Relaxed structures from a DFT study of these cases:
- N on Ge's site with added H near the interface of pseudomorphic Si0.5Ge0.5 on Si(001)
- N on Ge's site near the interface of pseudomorphic Si0.5Ge0.5 on Si(001)

They can include metastable forms and reference structures, such as a clean host or a free molecule. Learned potentials proposed many of the starting structures, and made any amorphous part.

A periodic cell (Ge59NSi180, charge +1), relaxed in r2SCAN:
240
Lattice="12.174 0 0 0 12.174 0 0 0 33.1968" pbc="T T T"
Ge 7.908 0.595 0.714
Si 11.589 1.818 0.696
Si 6.674 4.27 0.697
Ge 10.343 5.473 0.688
Ge 1.832 6.672 0.738
Si 5.464 7.966 0.712
Ge 9.113 9.165 0.724
Ge 0.629 10.309 0.723
Si 4.267 11.572 0.75
Si 3.042 3.02 0.756
Ge 0.023 0.019 2.133
Si 3.648 1.204 2.141
Ge 7.248 2.453 2.131
Ge 10.995 3.63 2.119
Si 2.414 4.819 2.134
Ge 6.077 6.115 2.083
Si 4.892 9.763 2.123
Ge 9.786 7.32 2.15
Si 1.231 8.497 2.152
Si 8.475 10.963 2.154
Si 1.856 0.604 3.545
Si 5.443 1.793 3.543
Ge 9.125 3.045 3.54
Si 0.625 4.258 3.54
Ge 4.229 5.477 3.525
Si 11.634 7.882 3.542
Ge 3.062 9.146 3.542
Si 6.676 10.366 3.545
Ge 10.316 11.558 3.531
Ge 7.903 6.741 3.556
Si 6.066 0.002 4.935
Si 0.025 6.066 4.91
Si 3.66 7.303 4.937
Si 7.293 8.574 4.937
Ge 10.991 9.703 4.934
Si 2.456 10.992 4.945
Ge 9.72 1.214 5.01
Ge 1.22 2.427 4.962
Ge 4.862 3.621 4.967
Ge 8.497 4.876 4.984
Si 7.847 0.618 6.349
Ge 1.844 6.663 6.334
Ge 5.492 7.897 6.333
Si 4.247 11.604 6.319
Si 11.572 1.816 6.392
Si 3.032 3.056 6.382
Si 6.688 4.223 6.373
Ge 10.395 5.48 6.367
Ge 9.131 9.109 6.369
Ge 0.633 10.399 6.381
Si 7.252 2.413 7.731
Si 10.99 3.627 7.744
Ge 4.85 9.778 7.722
Si 0.003 0.042 7.809
Ge 3.626 1.23 7.79
Si 2.472 4.855 7.76
Ge 6.114 6.039 7.803
Si 9.725 7.278 7.786
Ge 1.191 8.494 7.792
Ge 8.556 11.017 7.773
Ge 9.123 3.011 9.086
Si 1.773 0.643 9.22
Si 5.477 1.861 9.161
Ge 0.635 4.248 9.164
Si 4.25 5.45 9.166
Si 7.968 6.676 9.187
Ge 3.03 9.164 9.199
Ge 6.7 10.361 9.169
Si 10.402 11.579 9.197
Ge 11.501 7.868 9.251
Si 4.833 3.643 10.54
Ge 6.109 0.057 10.584
Ge 9.743 1.24 10.619
Si 1.228 2.476 10.643
Ge 8.557 4.816 10.592
Si 0.033 6.016 10.641
Ge 3.66 7.274 10.588
Ge 7.313 8.487 10.583
Si 10.914 9.757 10.579
Si 2.404 11.017 10.555
Ge 0.566 10.441 11.938
Si 7.942 0.587 12.014
Si 3.058 3.069 11.967
Ge 6.661 4.206 11.96
Si 1.817 6.677 11.976
Si 5.485 7.878 11.978
Si 9.14 9.124 11.964
Ge 4.222 11.614 11.963
Ge 11.54 1.996 12.145
Ge 10.433 5.293 12.132
Si 7.482 2.453 13.35
Si 2.29 4.827 13.343
Ge 1.188 8.535 13.345
Ge 4.887 9.729 13.341
Si 12.169 0.059 13.44
Si 3.711 1.291 13.355
Ge 5.996 6.049 13.411
Ge 9.687 7.266 13.405
Si 8.586 10.941 13.364
N 10.964 3.664 13.506
Si 0.313 4.172 14.549
Si 9.43 3.169 14.561
Ge 1.886 0.632 14.753
Ge 5.586 1.868 14.763
Si 4.116 5.421 14.783
Si 7.857 6.652 14.793
Ge 11.526 7.956 14.811
Ge 3.056 9.083 14.785
Ge 6.74 10.378 14.764
Si 10.371 11.557 14.768
Ge 9.782 1.29 16.073
Ge 1.143 2.496 16.102
Si 8.592 4.842 16.073
Ge 12.125 6.003 16.102
Si 6.105 0.016 16.175
Si 4.864 3.673 16.15
Si 3.634 7.242 16.175
Ge 7.304 8.495 16.188
Si 10.941 9.789 16.198
Ge 2.454 10.951 16.201
Si 7.922 0.654 17.499
Si 3.036 3.075 17.499
Si 6.733 4.252 17.462
Si 10.311 5.468 17.548
Si 1.812 6.646 17.514
Si 5.442 7.886 17.547
Si 11.563 1.825 17.566
Si 9.145 9.146 17.563
Si 0.587 10.352 17.564
Si 4.302 11.579 17.558
Si 12.17 0.002 18.923
Si 3.633 1.236 18.877
Si 7.3 2.452 18.879
Si 10.942 3.652 18.91
Si 2.44 4.862 18.905
Si 6.118 6.067 18.872
Si 9.743 7.308 18.909
Si 1.198 8.492 18.877
Si 4.869 9.731 18.901
Si 8.528 10.993 18.881
Si 5.466 1.844 20.241
Si 4.283 5.467 20.246
Si 3.031 9.119 20.244
Si 6.701 10.359 20.247
Si 1.829 0.612 20.265
Si 9.117 3.047 20.267
Si 0.606 4.257 20.263
Si 7.914 6.7 20.261
Si 11.568 7.903 20.271
Si 10.34 11.573 20.273
Si 6.075 0.009 21.606
Si 9.727 1.223 21.633
Si 1.214 2.434 21.629
Si 4.871 3.654 21.627
Si 8.52 4.875 21.629
Si 0.005 6.081 21.632
Si 3.663 7.3 21.607
Si 7.309 8.532 21.618
Si 10.953 9.738 21.625
Si 2.428 10.948 21.615
Si 7.899 0.61 22.984
Si 11.559 1.828 22.991
Si 3.042 3.045 22.987
Si 6.695 4.264 22.991
Si 10.349 5.477 22.992
Si 1.838 6.693 22.982
Si 5.481 7.92 22.978
Si 9.131 9.129 22.99
Si 0.605 10.35 22.986
Si 4.256 11.563 22.976
Si 3.648 1.215 24.344
Si 6.087 6.093 24.349
Si 1.22 8.521 24.345
Si 4.869 9.742 24.344
Si 8.515 10.957 24.349
Si 12.169 0 24.352
Si 7.301 2.435 24.353
Si 10.955 3.653 24.357
Si 2.437 4.87 24.353
Si 9.74 7.304 24.355
Si 1.823 0.613 25.711
Si 5.474 1.824 25.711
Si 9.129 3.041 25.718
Si 0.609 4.266 25.716
Si 4.262 5.48 25.714
Si 7.913 6.694 25.717
Si 11.568 7.915 25.715
Si 3.043 9.133 25.709
Si 6.692 10.345 25.713
Si 10.341 11.566 25.715
Si 9.738 1.216 27.084
Si 1.219 2.44 27.078
Si 4.871 3.651 27.076
Si 8.52 4.866 27.082
Si -0.001 6.091 27.083
Si 3.648 7.306 27.074
Si 7.302 8.52 27.078
Si 10.954 9.741 27.079
Si 2.434 10.96 27.072
Si 6.084 12.172 27.075
Si 7.907 0.607 28.442
Si 11.569 1.828 28.443
Si 3.045 3.047 28.442
Si 6.695 4.254 28.446
Si 10.346 5.477 28.445
Si 1.826 6.702 28.445
Si 5.474 7.907 28.437
Si 9.126 9.131 28.444
Si 0.611 10.354 28.436
Si 4.258 11.566 28.438
Si 0.012 0.004 29.806
Si 3.651 1.219 29.805
Si 7.298 2.427 29.814
Si 10.96 3.651 29.81
Si 2.44 4.875 29.807
Si 6.078 6.081 29.805
Si 9.729 7.302 29.806
Si 1.217 8.533 29.804
Si 4.867 9.735 29.794
Si 8.519 10.96 29.809
Si 1.837 0.606 31.181
Si 5.466 1.828 31.18
Si 9.131 3.036 31.169
Si 0.62 4.255 31.169
Si 4.259 5.479 31.184
Si 7.898 6.695 31.169
Si 11.56 7.919 31.157
Si 3.049 9.134 31.168
Si 6.684 10.348 31.163
Si 10.356 11.572 31.16
Si 9.766 1.219 32.534
Si 1.237 2.434 32.548
Si 8.485 4.855 32.52
Si 0.006 6.092 32.502
Si 3.668 7.319 32.538
Si 7.277 8.523 32.528
Si 10.956 9.746 32.515
Si 2.473 10.958 32.545
Si 6.056 12.163 32.531
Si 4.846 3.647 32.557

A periodic cell (Ge59NSi180, net moment 1 μB), relaxed in r2SCAN:
240
Lattice="12.174 0 0 0 12.174 0 0 0 33.1968" pbc="T T T"
Ge 7.914 0.589 0.713
Si 11.595 1.809 0.696
Si 6.68 4.264 0.698
Ge 10.35 5.462 0.686
Ge 1.84 6.661 0.738
Si 5.471 7.958 0.712
Ge 9.124 9.154 0.717
Ge 0.636 10.3 0.722
Si 3.049 3.011 0.759
Si 4.274 11.564 0.751
Ge 0.034 0.01 2.133
Si 3.66 1.195 2.145
Ge 7.257 2.447 2.131
Ge 11.005 3.619 2.12
Si 2.426 4.809 2.139
Ge 6.086 6.108 2.085
Ge 9.794 7.308 2.146
Si 1.239 8.485 2.15
Si 4.903 9.755 2.124
Si 8.494 10.951 2.144
Si 1.868 0.59 3.547
Si 5.458 1.783 3.547
Ge 9.137 3.031 3.542
Si 0.636 4.245 3.543
Ge 4.244 5.465 3.533
Si 11.643 7.865 3.538
Ge 3.072 9.13 3.539
Si 6.703 10.35 3.532
Ge 10.331 11.543 3.531
Ge 7.917 6.728 3.558
Si 0.034 6.052 4.911
Si 3.67 7.292 4.942
Si 7.314 8.564 4.937
Ge 11.002 9.683 4.929
Si 2.47 10.973 4.942
Si 6.11 12.159 4.92
Ge 9.741 1.201 5.011
Ge 1.236 2.414 4.965
Ge 4.882 3.61 4.979
Ge 8.514 4.862 4.986
Ge 1.853 6.642 6.338
Ge 5.511 7.883 6.328
Si 4.295 11.57 6.279
Si 7.877 0.606 6.36
Si 11.59 1.801 6.397
Si 3.049 3.04 6.389
Si 6.717 4.205 6.388
Ge 10.409 5.461 6.373
Ge 9.148 9.1 6.378
Ge 0.644 10.367 6.377
Ge 3.704 1.188 7.735
Ge 4.877 9.764 7.718
Si 0.025 0.014 7.795
Si 7.308 2.403 7.755
Si 11.008 3.611 7.756
Si 2.463 4.835 7.774
Ge 6.124 6.03 7.8
Si 9.729 7.258 7.786
Ge 1.19 8.466 7.803
Ge 8.595 11.012 7.791
Si 1.873 0.559 9.12
Ge 9.173 2.999 9.143
Si 5.515 1.847 9.15
Ge 0.643 4.195 9.199
Si 4.258 5.43 9.155
Si 7.967 6.669 9.191
Ge 3.056 9.125 9.186
Ge 6.722 10.366 9.175
Si 10.435 11.593 9.229
Ge 11.499 7.816 9.267
Si 1.364 2.338 10.522
Si 4.86 3.631 10.52
Si 2.444 10.973 10.538
Ge 6.168 0.074 10.598
Ge 8.557 4.835 10.609
Ge 3.661 7.24 10.586
Ge 7.317 8.489 10.588
Si 10.928 9.73 10.572
Ge 9.889 1.27 10.704
Si 12.158 5.957 10.691
Si 3.092 3.036 11.921
Ge 0.624 10.305 11.92
Si 8.002 0.664 12.033
Ge 6.645 4.23 11.954
Si 1.814 6.603 11.962
Si 5.477 7.877 11.975
Si 9.124 9.193 11.97
Ge 4.254 11.611 11.951
Ge 11.874 1.868 12.125
Ge 10.324 5.386 12.229
Si 3.703 1.278 13.348
Si 2.19 4.74 13.307
Ge 1.202 8.439 13.343
Ge 4.885 9.729 13.339
Si 7.444 2.504 13.374
Ge 5.941 6.052 13.42
Ge 9.624 7.37 13.422
Si 8.579 11.001 13.366
Si 0.074 12.08 13.377
N 10.604 4.212 13.791
Si 0.092 3.61 13.912
Si 9.285 3.358 14.636
Ge 1.881 0.598 14.745
Si 10.399 11.584 14.732
Ge 5.553 1.884 14.758
Si 4.026 5.402 14.76
Si 7.802 6.688 14.809
Ge 11.528 7.902 14.82
Ge 3.047 9.072 14.778
Ge 6.731 10.408 14.76
Ge 9.755 1.356 16.012
Ge 1.021 2.55 15.98
Si 4.812 3.688 16.142
Si 6.083 0.04 16.171
Si 8.468 4.915 16.18
Ge 12.169 5.97 16.151
Si 3.607 7.237 16.179
Ge 7.273 8.533 16.196
Si 10.943 9.797 16.176
Ge 2.456 10.943 16.207
Si 2.944 3.1 17.429
Si 7.918 0.68 17.466
Si 11.522 1.851 17.53
Si 6.636 4.291 17.515
Si 10.297 5.483 17.547
Si 5.412 7.905 17.548
Si 9.142 9.161 17.548
Si 1.793 6.697 17.556
Si 0.574 10.367 17.558
Si 4.289 11.594 17.561
Si 3.58 1.271 18.836
Si 12.147 0.033 18.895
Si 7.27 2.464 18.868
Si 10.91 3.665 18.905
Si 2.41 4.876 18.895
Si 6.061 6.103 18.909
Si 9.733 7.33 18.907
Si 1.186 8.537 18.907
Si 4.849 9.75 18.907
Si 8.516 11.017 18.86
Si 1.803 0.632 20.249
Si 5.427 1.857 20.215
Si 6.693 10.372 20.236
Si 9.089 3.056 20.26
Si 0.579 4.27 20.255
Si 4.238 5.481 20.264
Si 7.896 6.716 20.259
Si 11.55 7.922 20.277
Si 3.019 9.15 20.264
Si 10.325 11.591 20.256
Si 6.05 0.024 21.587
Si 9.708 1.234 21.624
Si 1.194 2.45 21.621
Si 4.854 3.662 21.622
Si 8.502 4.888 21.623
Si 12.16 6.093 21.63
Si 3.632 7.317 21.618
Si 7.296 8.549 21.615
Si 10.935 9.76 21.621
Si 2.41 10.979 21.619
Si 7.877 0.62 22.972
Si 11.542 1.838 22.984
Si 3.026 3.053 22.982
Si 6.68 4.271 22.986
Si 10.332 5.486 22.988
Si 1.813 6.706 22.989
Si 5.465 7.928 22.974
Si 9.116 9.143 22.988
Si 0.588 10.365 22.984
Si 4.244 11.579 22.974
Si 3.638 1.228 24.344
Si 7.29 2.443 24.347
Si 2.425 4.879 24.349
Si 6.075 6.101 24.344
Si 1.201 8.536 24.346
Si 4.854 9.751 24.34
Si 8.498 10.97 24.343
Si 12.154 0.014 24.35
Si 10.943 3.662 24.353
Si 9.728 7.314 24.35
Si 1.814 0.619 25.709
Si 5.466 1.831 25.709
Si 9.119 3.045 25.714
Si 0.599 4.27 25.713
Si 4.253 5.485 25.71
Si 7.903 6.699 25.712
Si 11.554 7.922 25.715
Si 3.032 9.14 25.706
Si 6.68 10.351 25.709
Si 10.328 11.574 25.711
Si 6.076 0.004 27.073
Si 9.73 1.222 27.082
Si 1.212 2.445 27.076
Si 4.865 3.657 27.075
Si 8.513 4.87 27.078
Si 12.167 6.096 27.079
Si 3.641 7.311 27.07
Si 7.294 8.524 27.075
Si 10.943 9.748 27.077
Si 2.426 10.966 27.07
Si 7.902 0.608 28.441
Si 11.565 1.828 28.441
Si 3.042 3.048 28.44
Si 6.691 4.256 28.444
Si 10.342 5.477 28.442
Si 1.822 6.702 28.442
Si 5.469 7.908 28.434
Si 9.119 9.133 28.442
Si 0.605 10.355 28.434
Si 4.253 11.568 28.436
Si 0.01 0.005 29.805
Si 3.65 1.22 29.804
Si 7.296 2.428 29.812
Si 10.958 3.651 29.808
Si 2.439 4.875 29.805
Si 6.077 6.081 29.803
Si 9.728 7.302 29.803
Si 1.217 8.533 29.801
Si 4.865 9.735 29.791
Si 8.516 10.96 29.808
Si 1.839 0.602 31.181
Si 5.466 1.825 31.18
Si 9.131 3.032 31.167
Si 0.622 4.25 31.167
Si 4.261 5.475 31.183
Si 7.899 6.691 31.167
Si 11.563 7.913 31.154
Si 3.05 9.13 31.167
Si 6.683 10.345 31.162
Si 10.357 11.568 31.159
Si 9.77 1.216 32.532
Si 1.241 2.43 32.548
Si 8.489 4.85 32.517
Si 0.011 6.086 32.501
Si 3.673 7.314 32.537
Si 7.281 8.519 32.526
Si 10.963 9.74 32.51
Si 2.478 10.953 32.544
Si 6.06 12.16 32.531
Si 4.85 3.643 32.558

A periodic cell (Ge59NSi180, net moment 1 μB), relaxed in r2SCAN:
240
Lattice="12.174 0 0 0 12.174 0 0 0 33.1968" pbc="T T T"
Ge 7.905 0.583 0.715
Si 11.586 1.806 0.696
Si 6.669 4.252 0.69
Ge 10.343 5.46 0.685
Ge 1.833 6.659 0.737
Si 5.463 7.952 0.711
Ge 9.112 9.153 0.726
Ge 0.628 10.297 0.727
Si 3.04 3.008 0.753
Si 4.264 11.559 0.751
Ge 0.018 0.006 2.135
Si 3.643 1.192 2.14
Ge 7.241 2.439 2.131
Ge 10.99 3.615 2.119
Si 2.41 4.802 2.134
Ge 6.065 6.09 2.074
Ge 9.783 7.302 2.148
Si 4.889 9.746 2.124
Si 1.231 8.479 2.153
Si 8.47 10.948 2.156
Si 1.854 0.589 3.545
Si 5.436 1.778 3.545
Ge 9.121 3.024 3.54
Si 0.621 4.239 3.54
Ge 4.223 5.454 3.529
Ge 7.895 6.703 3.539
Si 11.633 7.859 3.541
Ge 3.063 9.118 3.546
Si 6.671 10.348 3.547
Ge 10.312 11.537 3.534
Si 0.019 6.042 4.913
Si 3.651 7.271 4.949
Si 7.277 8.528 4.91
Ge 10.987 9.677 4.93
Si 2.457 10.971 4.935
Si 6.059 12.163 4.937
Ge 9.713 1.194 5.013
Ge 1.213 2.408 4.965
Ge 4.852 3.599 4.979
Ge 8.492 4.851 4.985
Ge 5.493 7.86 6.333
Ge 9.113 9.043 6.33
Si 4.239 11.587 6.32
Si 7.839 0.599 6.355
Si 11.566 1.792 6.396
Si 3.019 3.033 6.397
Si 6.686 4.196 6.381
Ge 10.392 5.443 6.37
Ge 1.833 6.626 6.35
Ge 0.64 10.371 6.367
Ge 4.847 9.751 7.705
Ge 8.528 10.939 7.711
Si 0.003 0.006 7.793
Ge 3.6 1.203 7.804
Si 7.253 2.397 7.754
Si 10.981 3.596 7.759
Si 2.446 4.817 7.794
Ge 6.121 6.01 7.818
Si 9.723 7.241 7.78
Ge 1.186 8.473 7.79
Ge 9.132 2.97 9.121
Si 10.376 11.461 9.096
Si 1.742 0.627 9.244
Si 5.457 1.844 9.165
Ge 0.608 4.19 9.217
Si 4.246 5.423 9.171
Si 7.987 6.632 9.205
Ge 11.504 7.825 9.244
Ge 3.038 9.14 9.185
Ge 6.692 10.331 9.154
Ge 9.705 1.054 10.493
Si 2.4 10.981 10.544
Ge 6.078 0.025 10.571
Si 4.797 3.617 10.558
Ge 8.611 4.803 10.646
Ge 3.676 7.261 10.582
Ge 7.323 8.47 10.578
Si 10.915 9.711 10.559
Si 1.113 2.395 10.72
Si 0.038 6.004 10.654
Ge 6.656 4.211 11.949
Ge 0.601 10.306 11.918
Si 7.913 0.587 11.968
Si 2.997 3.04 11.983
Si 1.851 6.634 11.968
Si 5.495 7.877 11.975
Si 9.123 9.178 11.963
Ge 4.202 11.603 11.96
Ge 11.363 1.703 12.11
Ge 10.466 5.427 12.226
Si 7.593 2.501 13.305
Ge 1.218 8.461 13.349
Ge 4.894 9.73 13.337
Si 3.739 1.296 13.355
Si 2.313 4.829 13.369
Ge 6.013 6.057 13.412
Ge 9.669 7.372 13.417
Si 8.583 10.989 13.355
Si 0.029 12.07 13.372
N 10.921 4.317 13.794
Si 9.959 2.837 13.887
Si 0.32 4.399 14.625
Ge 1.863 0.658 14.707
Ge 5.66 1.903 14.729
Si 4.138 5.445 14.786
Si 7.88 6.626 14.795
Ge 11.535 7.985 14.828
Ge 3.062 9.099 14.787
Ge 6.751 10.385 14.755
Si 10.399 11.547 14.758
Ge 9.847 1.401 15.945
Ge 1.126 2.563 16.043
Si 4.886 3.69 16.144
Si 6.125 0.044 16.154
Si 8.532 4.857 16.165
Ge 0.003 6.118 16.217
Si 3.65 7.269 16.186
Ge 7.319 8.496 16.185
Si 10.95 9.811 16.212
Ge 2.454 10.994 16.179
Si 7.971 0.721 17.417
Si 11.576 1.869 17.527
Si 3.03 3.099 17.46
Si 6.699 4.305 17.514
Si 4.311 11.615 17.537
Si 10.31 5.485 17.552
Si 1.852 6.728 17.582
Si 5.455 7.914 17.552
Si 9.155 9.159 17.564
Si 0.602 10.389 17.564
Si 8.548 11.049 18.837
Si 0 0.048 18.9
Si 3.635 1.272 18.857
Si 7.31 2.472 18.862
Si 10.951 3.674 18.906
Si 2.452 4.882 18.901
Si 6.093 6.111 18.914
Si 9.745 7.328 18.92
Si 1.223 8.559 18.916
Si 4.879 9.772 18.891
Si 5.475 1.861 20.224
Si 6.722 10.402 20.22
Si 1.835 0.645 20.25
Si 9.123 3.066 20.258
Si 0.615 4.278 20.257
Si 4.269 5.493 20.271
Si 7.917 6.724 20.272
Si 11.577 7.931 20.275
Si 3.055 9.169 20.265
Si 10.35 11.602 20.254
Si 6.08 0.033 21.598
Si 9.733 1.243 21.625
Si 1.222 2.458 21.625
Si 4.882 3.668 21.624
Si 8.525 4.891 21.628
Si 0.013 6.103 21.629
Si 3.659 7.331 21.62
Si 7.317 8.57 21.607
Si 10.956 9.768 21.617
Si 2.438 10.992 21.622
Si 7.905 0.628 22.978
Si 11.566 1.845 22.985
Si 3.051 3.061 22.984
Si 6.703 4.278 22.991
Si 10.356 5.493 22.987
Si 1.837 6.716 22.989
Si 5.49 7.944 22.973
Si 9.136 9.153 22.986
Si 0.61 10.373 22.981
Si 4.267 11.59 22.979
Si 3.656 1.235 24.349
Si 2.443 4.886 24.349
Si 6.094 6.112 24.343
Si 9.743 7.321 24.347
Si 1.217 8.543 24.346
Si 4.871 9.76 24.343
Si 8.517 10.976 24.347
Si 12.172 0.018 24.35
Si 7.308 2.449 24.352
Si 10.961 3.668 24.353
Si 1.828 0.624 25.71
Si 5.482 1.837 25.713
Si 9.136 3.051 25.716
Si 0.615 4.276 25.713
Si 4.269 5.493 25.709
Si 7.919 6.706 25.712
Si 11.567 7.928 25.713
Si 3.045 9.145 25.706
Si 6.696 10.357 25.711
Si 10.345 11.579 25.713
Si 6.086 0.007 27.075
Si 9.741 1.225 27.083
Si 1.221 2.448 27.076
Si 4.875 3.662 27.075
Si 8.523 4.875 27.078
Si 0.001 6.099 27.078
Si 3.65 7.315 27.07
Si 7.304 8.528 27.075
Si 10.953 9.751 27.078
Si 2.435 10.969 27.071
Si 7.91 0.61 28.442
Si 11.572 1.831 28.442
Si 3.049 3.051 28.439
Si 6.699 4.259 28.444
Si 10.35 5.481 28.442
Si 1.828 6.705 28.441
Si 5.476 7.91 28.434
Si 9.127 9.135 28.443
Si 0.612 10.357 28.435
Si 4.26 11.569 28.436
Si 0.011 0.004 29.806
Si 3.65 1.219 29.802
Si 7.298 2.428 29.812
Si 10.96 3.652 29.808
Si 2.44 4.876 29.804
Si 6.079 6.083 29.803
Si 9.73 7.303 29.805
Si 1.217 8.534 29.803
Si 4.867 9.735 29.793
Si 8.518 10.96 29.81
Si 1.838 0.602 31.18
Si 5.465 1.82 31.177
Si 9.131 3.031 31.167
Si 0.621 4.25 31.166
Si 4.26 5.475 31.18
Si 7.899 6.691 31.168
Si 11.561 7.915 31.157
Si 3.049 9.13 31.167
Si 6.683 10.343 31.163
Si 10.357 11.567 31.162
Si 9.762 1.213 32.535
Si 1.233 2.427 32.546
Si 8.483 4.847 32.517
Si 0.006 6.085 32.5
Si 3.667 7.312 32.536
Si 7.277 8.515 32.528
Si 10.954 9.739 32.517
Si 2.47 10.951 32.544
Si 6.053 12.155 32.532
Si 4.842 3.637 32.551
